DFT results

[transition-state theory on r²SCAN+rVV10] P_1 on bare monoclinic HfO2(-111) (remark: this method missed its lab check on barriers): rate per path of hopping in the second easiest direction (25 °C) = 5.6e-13 s⁻¹, rate per path of hopping in the second easiest direction (100 °C) = 5.5e-08 s⁻¹, rate per path of hopping in the second easiest direction (250 °C) = 0.027 s⁻¹, rate per path of hopping in the second easiest direction (400 °C) = 39 s⁻¹
[ωB97M-V//ωB97X-D3(BJ)] gaseous Ti(NHMe)(NMe2)3, name: tris(dimethylamido)(methylamido)titanium: N 2p share of the orbital emptied by vertical ionization = 71 %, H 1s share of the orbital emptied by vertical ionization = 16 %, Ti 3d share of the orbital emptied by vertical ionization = 8 %, root-mean-square radius of the orbital emptied by vertical ionization = 1.8 Å
[r²SCAN] HfSiO4 (hafnium silicate) (space group I41/amd), diffusion of interstitial Fe, path: the lowest for long-range travel along one line, charge +3 (remark: the supercell may bias an open shell's anisotropy; not checked against measurements): migration barrier at a hydrostatic volume change of -1.5% = 0.349 eV, migration barrier at a hydrostatic volume change of +1.5% = 0.311 eV, migration barrier at -2% biaxial strain in the (001) plane = 0.432 eV, migration barrier at +2% biaxial strain in the (001) plane = 0.232 eV, migration barrier at -1% strain under uniaxial stress along [100] in the most favourable orientation = 0.409 eV, migration barrier at +1% strain under uniaxial stress along [100] in the most favourable orientation = 0.361 eV
[DD-r²SCAN] alpha-quartz silica (space group P3221), V_Si–Sn_Si pair, net magnetization 1 μB (q = -1), 0 μB (q = -2), metastable geometry for q = -2 (remark: the same atoms are lower as another defect; it has rearranged away from the named sites; such values missed their lab check): vertical emission energy if radiative (electron capture at charge -1) = 3.15 eV, vertical photoionization energy (electron release from charge -2) = 6.88 eV, vertical emission energy if radiative (hole capture at charge -2) = 3.70 eV, vertical photoionization energy (hole release from charge -1) = 7.43 eV
[PBE0-D3(BJ) on r²SCAN+rVV10 geometries] amorphous Ta2O5, one Kr atom, at one cell's bottleneck, in a ring of 6 Ta and 6 O atoms, centred 1.27 Å from the nearest atom of the undisturbed glass, closest contact Kr to O 2.65 Å (remark: not checked against measurements; a learned potential made the glass; bonds of the glass change): barrier to permeation (highest point of the easiest path through the glass, relative to the free gas) = 3.87 eV, barrier to diffusion (highest point of the easiest path through the glass, relative to the lowest site) = 4.22 eV
[HSE] HfZrO4 (space group Cmmm), Ce on Hf's site (remark: a further charge may be stable; not checked against measurements): lowest stable charge = -1 e
[rev-vdW-DF2] H2O* dissociation to OH* + H* at the (100) surface of rhodium (remark: not checked against measurements): reaction energy (each species adsorbed separately) = -0.31 eV
[RPBE] 4-atom Sb nucleus on an Ir(111) substrate, lowest total energy among the structures sampled, no cluster-surface reaction (remark: the same calculation in r2SCAN+rVV10 missed its lab check): binding energy per atom against isolated adatoms (positive if bound) = -0.15 eV, energy to detach one atom as an isolated adatom = -0.31 eV, binding energy per atom against free atoms (positive if bound) = 3.84 eV, energy to split into adsorbed clusters of 2 and 2 atoms = -0.42 eV
[r²SCAN + transition-state theory with a kT/h prefactor] O vacancy near the interface of SiO2 on both polar faces of 4H-SiC, 5.2 Å into the amorphous SiO2 from interface 1, the Si face, (0001), of 4H-SiC against SiO2, total charge 0, reaction: Si-Si + a free H atom → Si• + H-Si, or a bridge of H (remark: one path at one site in one model; more than one step, with one saddle converged; not checked against measurements): log10 of the zero-point-corrected reverse rate per second (at 125 °C) = -9.3, log10 of the zero-point-corrected reverse rate per second (at 400 °C) = 0.0
[RPBE//rev-vdW-DF2] step in which adsorbed AlH(CH3)2F and adsorbed RuF4 react to give adsorbed Al(CH3)2F and adsorbed RuHF4 on Al/Ru-terminated RuAl(110) (remark: this method puts whole depositions too far uphill): reaction energy (each species adsorbed separately) = -0.07 eV
[GGA-PBEsol] Si(110) with adsorbed H covering the rest of the surface, band of the Si-H stretch of SiH bonded to three Si (mixed with the antisymmetric Ge-H stretch of GeH3 bonded to Ge; 2 modes per cell) at the reacting site after the step Ge2H6(g) → GeH3* + GeH3* (at two bonded surface atoms (bare Ge and bare Ge)), 1.3 nm² surface cell (remark: not checked against measurements; the product may have lower forms; rough, from few k-points): infrared intensity (per cell, summed over both in-plane directions) = 180 km/mol
[PBE0-D3(BJ)//ωB97X-D3(BJ)] reactant complex of the gas-phase protolysis Ir(cod)Cp + HCl → Ir(cod)Cl + CpH, singlet; cod: 1,5-cyclooctadiene (remark: not checked against measurements): enthalpy at 298 K relative to the separated reactants = -33.0 kJ/mol